Task: estimate the HSE06+D3(BJ) result for an O vacancy with added 2 H near the interface of amorphous Al2O3 on SnO(001) (z = 2.7 Å into SnO, with z = 0 at interface 1) (remark: one site in one model; the passivant doesn't stay bonded at the defect).
Answer: net spin magnetic moment in charge state +2 0.00 Bohr magnetons

Task: estimate the HSE06 result for N substituting for O near the a-Al2O3/a-InGa3Zn2O8 interface (site in the amorphous InGa3Zn2O8 film, 2.5 Å off interface 1, bonds to 2 gallium and 2 zinc) (remark: one site in one model).
Answer: net spin magnetic moment in charge state +5 0.00 Bohr magnetons, shortest interatomic distance from the N atom to a bonded neighbour, O, charge state +5 1.213 angstrom and intrinsic atomic orbital (IAO) partial charge of N in charge state +5 0.27 e

Task: estimate the HSE06 result for an O vacancy with added N near the interface of amorphous Al2O3 on amorphous InGaZnO4 (6.6 Å into the amorphous InGaZnO4 from interface 2) (remark: one site in one model; its depth differs with its charge).
Answer: net spin magnetic moment in charge state +1 0.00 Bohr magnetons, shortest interatomic distance from the N atom to a bonded neighbour, O, charge state +1 1.477 angstrom and intrinsic atomic orbital (IAO) partial charge of N in charge state +1 -0.74 e

Task: estimate the HSE06 result for arsenic vacancy (V_As) in the vicinity of the HfO2/GaAs(110) interface (d = 7.1 Å from interface 1 on the GaAs side, upper GaAs (110) face contacting HfO2, 4×Ga coordination) (remark: one site in one model).
Answer: net spin magnetic moment in charge state +1 0.00 Bohr magnetons and smallest Ga-Ga interatomic distance across the vacant site (charge state +1) 2.89 angstrom

Task: estimate the HSE06 result for F on N's site with added H near the interface of SiO2 on the polar faces of GaN (3.2 Å from the SiO2/Ga-face GaN(0001) interface (interface 1), on the GaN side) (remark: one site in one model).
Answer: net spin magnetic moment in charge state +1 0.00 Bohr magnetons

Task: estimate the HSE06 result for V_O plus 2 N replacing 2 neighboring O, near the a-HfO2/a-SiO2 heterointerface (depth in a-HfO2 = 1.2 Å, relative to interface 1) (remark: one site in one model; involves a charge at which two N have bonded as N2 or its anion; the defect moves or rebonds away from this site).
Answer: net spin magnetic moment in charge state +3 1 Bohr magnetons and highest Hirshfeld atomic spin density, on N, q = +3 0.50 Bohr magnetons

Task: estimate the HSE06 result for V_O plus 2 N replacing 2 neighboring O, near the a-HfO2/a-InGaZn4O7 heterointerface (depth in a-HfO2 = 0.2 Å, relative to interface 1) (remark: one site in one model; involves a charge at which two N have bonded as N2 or its anion; the defect moves or rebonds away from this site; its depth differs with its charge).
Answer: net spin magnetic moment in charge state +6 0.00 Bohr magnetons

Task: estimate the HSE06 result for an O vacancy near the o-Hf0.5Zr0.5O2(100)/a-Al2O3 interface (3.4 Å from interface 1 in a-Al2O3, coordinated by 3 Al) (remark: one site in one model).
Answer: net spin magnetic moment in charge state +1 1 Bohr magnetons, smallest Al-Al interatomic distance across the vacant site (charge state +1) 2.94 angstrom and highest Hirshfeld atomic spin density, on Al, q = +1 0.34 Bohr magnetons

Task: estimate the HSE06 result for a regular Si-Si bond with added H and OH near the interface of Si4O5N2 on Si(001) (Si side of interface 1, d = 1.0 Å) (remark: one site in one model).
Answer: net spin magnetic moment in charge state 0 0.00 Bohr magnetons

Q: What does HSE06 give for an O vacancy with added F near the Al2O3/As-terminated GaAs(001) interface (1.8 Å deep in a-Al2O3 from interface 1 (top As-terminated (001) surface of GaAs)) (remark: one site in one model)?
A: The net spin magnetic moment in charge state +1 is 0.00 Bohr magnetons, the shortest interatomic distance from the F atom to a bonded neighbour, Al, charge state +1 is 1.746 angstrom and the intrinsic atomic orbital (IAO) partial charge of F in charge state +1 is -0.48 e.

Task: estimate the HSE06 result for an interface-near V_Ge in pseudomorphically strained Ge on Si(001) (3.6 Å from interface 1 into the Ge, bonded to 4 Ge atoms) (remark: one site in one model).
Answer: net spin magnetic moment in charge state -1 1 Bohr magnetons, smallest Ge-Ge interatomic distance across the vacant site (charge state -1) 2.79 angstrom and highest Hirshfeld atomic spin density, on Ge, q = -1 0.16 Bohr magnetons

Task: estimate the HSE06 result for nitrogen vacancy (V_N) in the vicinity of the Si3N4/GaN(1-100) interface (2.5 Å from interface 2 in a-Si3N4, coordinated by 3 Si) (remark: one site in one model).
Answer: net spin magnetic moment in charge state 0 1 Bohr magnetons, smallest Si-Si interatomic distance across the vacant site (charge state 0) 2.37 angstrom and highest Hirshfeld atomic spin density, on Si, q = 0 0.34 Bohr magnetons

Q: What does HSE06 give for In on Al's site near the interface of amorphous Al2O3 on amorphous In3GaZn2O8 (0.4 Å into the amorphous In3GaZn2O8 from interface 1, at a site bonded to 5 O) (remark: one site in one model)?
A: The net spin magnetic moment in charge state 0 is 0.00 Bohr magnetons, the shortest interatomic distance from the In atom to a bonded neighbour, O, charge state 0 is 2.019 angstrom and the intrinsic atomic orbital (IAO) partial charge of In in charge state 0 is 1.23 e.

Q: What does HSE06 give for O vacancy with added Cl near the amorphous Al2O3/amorphous SiO2 interface (depth in a-Al2O3 = 1.2 Å, relative to interface 1) (remark: one site in one model)?
A: The net spin magnetic moment in charge state -1 is 0.00 Bohr magnetons, the shortest interatomic distance from the Cl atom to a bonded neighbour, Al, charge state -1 is 2.243 angstrom and the intrinsic atomic orbital (IAO) partial charge of Cl in charge state -1 is -0.19 e.

Task: estimate the HSE06 result for atomic tungsten adsorbed on suspended monolayer 2H-WS2 subjected to 4% equibiaxial tension (remark: the same atoms are lower as another defect; such sites, shapes and spins missed their lab check).
Answer: N_↑ − N_↓ (q = +1) 1 Bohr magnetons, N_↑ − N_↓ (q = 0) 0.0 Bohr magnetons and N_↑ − N_↓ (q = -1) 1 Bohr magnetons

Q: What does HSE06 give for a vacancy on the Si site near the SiO2-on-4H-SiC(11-20) interface (0.7 Å deep in the 4H-SiC at interface 1, bonded to 3 C atoms and 1 O atoms) (remark: one site in one model; the defect moves or rebonds away from this site)?
A: The net spin magnetic moment in charge state +1 is 1 Bohr magnetons, the smallest C-C interatomic distance across the vacant site (charge state +1) is 1.51 angstrom and the highest Hirshfeld atomic spin density, on C, q = +1 is 0.46 Bohr magnetons.